## Nb<sub>2</sub>VAu (P4/mmm)
HSE06 results
density of states within about 0.2 eV of the Fermi level: 0.697 states/eV per atom
mean Fermi velocity: 4.636 10⁵ m/s

## LuCuGa (P63/mmc)
vdW-DF-cx results
density of states within about 0.2 eV of the Fermi level: 0.523 states/eV per atom

## Hf<sub>6</sub>NiGe<sub>2</sub> (P-62m), uniaxially strained by +1% along [0001]
PBEsol results
density of states within about 0.2 eV of the Fermi level: 0.941 states/eV per atom
energy relative to the unstrained cell: 0.694 meV/atom
uniaxial stress, positive in tension: 0.924 GPa

## MgLa<sub>2</sub>Al<sub>7</sub> (P-4m2)
r²SCAN results
density of states within about 0.2 eV of the Fermi level: 0.508 states/eV per atom

## PtCuPTe<sub>2</sub> (Cmc2<sub>1</sub>)
WC results
density of states within about 0.2 eV of the Fermi level: 0.246 states/eV per atom

## Ca<sub>4</sub>In (I4/m)
PBEsol+D3(BJ)+SOC results
remark: doubtful
density of states within about 0.2 eV of the Fermi level: 0.939 states/eV per atom

## TaNbWMo (I4/mmm)
r²SCAN+SOC results
density of states within about 0.2 eV of the Fermi level: 0.641 states/eV per atom

## V<sub>2</sub>MoRu (P4/mmm)
vdW-DF2 results
density of states within about 0.2 eV of the Fermi level: 0.600 states/eV per atom
mean Fermi velocity: 4.055 10⁵ m/s

## Mg<sub>3</sub>PtZn<sub>3</sub>Ge<sub>2</sub> (P-62m)
r²SCAN+rVV10 results
density of states within about 0.2 eV of the Fermi level: 0.262 states/eV per atom

## Fe<sub>6</sub>ZnGe (P4/mmm), -0.8% (001) biaxial strain
PBEsol+SOC results
density of states within about 0.2 eV of the Fermi level: 0.542 states/eV per atom
largest spin moment on one atom: 2.436 μB
largest orbital moment on one atom, in size: 0.062 μB

## MnP-type PtGe (Pnma)
mBEEF results
density of states within about 0.2 eV of the Fermi level: 0.235 states/eV per atom

## AgAuIn2 (P-3m1), on the lattice of PdAuIn2
vdW-DF-cx results
density of states within about 0.2 eV of the Fermi level: 0.396 states/eV per atom
mean Fermi velocity: 10.69 10⁵ m/s

## In<sub>2</sub>Al<sub>3</sub>N<sub>3</sub>P<sub>2</sub> (R3m)
LDA results
density of states within about 0.2 eV of the Fermi level: 0.117 states/eV per atom

## Ti<sub>3</sub>MoIr<sub>2</sub> (Cmmm)
BLYP results
density of states within about 0.2 eV of the Fermi level: 0.483 states/eV per atom

## ZnInCd3 (Cm)
HSE06 results
density of states within about 0.2 eV of the Fermi level: 0.369 states/eV per atom

## Nb<sub>5</sub>V<sub>2</sub> (R-3m)
TM results
density of states within about 0.2 eV of the Fermi level: 1.533 states/eV per atom

## HfAgSi (P-6m2)
LDA results
density of states within about 0.2 eV of the Fermi level: 0.514 states/eV per atom
mean Fermi velocity: 2.971 10⁵ m/s

## Ba<sub>3</sub>Mn<sub>2</sub>O<sub>5</sub> (Immm), at the lattice parameters of Ba<sub>3</sub>Cu<sub>2</sub>O<sub>5</sub>
HSE06 results
density of states within about 0.2 eV of the Fermi level: 0.102 states/eV per atom
spin polarisation near the Fermi level: -7.49 %
largest spin moment on one atom: 3.483 μB

## ScIr2Al3 (P6/mmm), on the lattice of YIr2Al3
HSE06 results
density of states within about 0.2 eV of the Fermi level: 0.475 states/eV per atom

## CaLaSe<sub>2</sub> (P4/mmm)
SG4 results
density of states within about 0.2 eV of the Fermi level: 0.322 states/eV per atom
mean Fermi velocity: 7.299 10⁵ m/s

## WC-type RuB, +2.4% (11-20) biaxial strain
LAK results
density of states within about 0.2 eV of the Fermi level: 0.284 states/eV per atom
mean Fermi velocity: 6.526 10⁵ m/s
energy relative to the unstrained cell: 23.59 meV/atom
mean in-plane stress, positive in tension: 14.83 GPa

## In3Ga2N4As (R3m), +2.25% uniaxial strain along [0001]
r²SCAN+SOC results
density of states within about 0.2 eV of the Fermi level: 0.052 states/eV per atom
energy relative to the unstrained cell: 4.947 meV/atom
uniaxial stress, positive in tension: 4.531 GPa

## TiMoSi (Fmmm), at the lattice parameters of ZrMoSi
LDA results
density of states within about 0.2 eV of the Fermi level: 1.019 states/eV per atom

## 1T-SiTe<sub>2</sub> (P-3m1), uniaxial strain ∥ [11-20]: +2%, transverse dimensions constant
HISS+SOC results
remark: doubtful
density of states within about 0.2 eV of the Fermi level: 0.269 states/eV per atom